First-principles data

[PET-OMat-S (machine-learned potential)] SnHfS4 (space group P-4m2): single-crystal elastic constant C44 = 32.08 GPa, ν_VRH = 0.234, vL (polycrystal) = 3.873 km s⁻¹, shear sound speed (polycrystalline) = 2.283 km s⁻¹, ΘD (elastic) = 261.5 K
[EAM (force field)] Pt5Au (space group P4/mmm): single-crystal elastic constant C44 = 53.02 GPa, ν_VRH = 0.406, vL (polycrystal) = 3.775 km s⁻¹, shear sound speed (polycrystalline) = 1.503 km s⁻¹, ΘD (elastic) = 203.6 K
[MACE-MPA-0 (machine-learned potential)] La2RbKO4 (space group P-6m2): single-crystal elastic constant C44 = 18.38 GPa, ν_VRH = 0.276, vL (polycrystal) = 4.662 km s⁻¹, shear sound speed (polycrystalline) = 2.594 km s⁻¹, ΘD (elastic) = 318.5 K
[PET-OMAD-S (machine-learned potential)] Nb2Ta3V2C7 (space group R3m): single-crystal elastic constant C44 = 197.7 GPa, ν_VRH = 0.265, vL (polycrystal) = 6.969 km s⁻¹, shear sound speed (polycrystalline) = 3.938 km s⁻¹, ΘD (elastic) = 598.3 K
[PET-MAD-S 1.6 (machine-learned potential)] SnZn4SeTe4 (space group I4/mmm): single-crystal elastic constant C44 = 29.65 GPa, ν_VRH = 0.263, vL (polycrystal) = 3.799 km s⁻¹, shear sound speed (polycrystalline) = 2.154 km s⁻¹, ΘD (elastic) = 246.6 K
[PET-OMAD-S (machine-learned potential)] Zn3HgS3Se (space group P3m1): single-crystal elastic constant C44 = 15.82 GPa, ν_VRH = 0.348, vL (polycrystal) = 4.138 km s⁻¹, shear sound speed (polycrystalline) = 1.999 km s⁻¹, ΘD (elastic) = 241.2 K
[MACE-MPA-0 (machine-learned potential)] Zn2Pd2La (space group I4/mmm): single-crystal elastic constant C44 = 22.72 GPa, ν_VRH = 0.388, vL (polycrystal) = 3.549 km s⁻¹, shear sound speed (polycrystalline) = 1.516 km s⁻¹, ΘD (elastic) = 188.3 K
[SevenNet-l3i5 (machine-learned potential)] HgPb4SeTe4 (space group I4/mmm): single-crystal elastic constant C44 = 8.96 GPa, ν_VRH = 0.242, vL (polycrystal) = 2.570 km s⁻¹, shear sound speed (polycrystalline) = 1.499 km s⁻¹, ΘD (elastic) = 153.0 K
[SevenNet-l3i5 (machine-learned potential)] GaPtMg2O6 (space group R3): single-crystal elastic constant C44 = 57.25 GPa, ν_VRH = 0.332, vL (polycrystal) = 6.058 km s⁻¹, shear sound speed (polycrystalline) = 3.040 km s⁻¹, ΘD (elastic) = 461.5 K
[MACE-MPA-0 (machine-learned potential)] Mg4KAs3 (space group R-3m): single-crystal elastic constant C44 = 14.68 GPa, ν_VRH = 0.279, vL (polycrystal) = 4.372 km s⁻¹, shear sound speed (polycrystalline) = 2.423 km s⁻¹, ΘD (elastic) = 271.8 K
[MACE-MPA-0 (machine-learned potential)] Cs2Rb2KCuAs2 (space group R-3m): single-crystal elastic constant C44 = 3.12 GPa, ν_VRH = 0.334, vL (polycrystal) = 2.282 km s⁻¹, shear sound speed (polycrystalline) = 1.139 km s⁻¹, ΘD (elastic) = 114.0 K
[MACE-MPA-0 (machine-learned potential)] Al3IrTa2 (space group P6_3/mmc): single-crystal elastic constant C44 = 94.45 GPa, ν_VRH = 0.299, vL (polycrystal) = 5.261 km s⁻¹, shear sound speed (polycrystalline) = 2.819 km s⁻¹, ΘD (elastic) = 375.1 K
[PET-OMAD-S (machine-learned potential)] Mo5Nb (space group P-3m1): single-crystal elastic constant C44 = 103.6 GPa, ν_VRH = 0.343, vL (polycrystal) = 5.927 km s⁻¹, shear sound speed (polycrystalline) = 2.900 km s⁻¹, ΘD (elastic) = 387.7 K
[MACE-MPA-0 (machine-learned potential)] In5P4As (space group R-3m): single-crystal elastic constant C44 = 38.81 GPa, ν_VRH = 0.308, vL (polycrystal) = 4.488 km s⁻¹, shear sound speed (polycrystalline) = 2.363 km s⁻¹, ΘD (elastic) = 282.7 K
[SevenNet-l3i5 (machine-learned potential)] Al2AsSb (space group R3m): single-crystal elastic constant C44 = 20.95 GPa, ν_VRH = 0.318, Vickers hardness HV from an empirical formula = 3.490 GPa, vL (polycrystal) = 4.738 km s⁻¹, shear sound speed (polycrystalline) = 2.446 km s⁻¹, ΘD (elastic) = 272.0 K
[SevenNet-l3i5 (machine-learned potential)] AgNb4 (space group I4/m): single-crystal elastic constant C44 = 39.82 GPa, ν_VRH = 0.399, vL (polycrystal) = 4.600 km s⁻¹, shear sound speed (polycrystalline) = 1.888 km s⁻¹, ΘD (elastic) = 241.2 K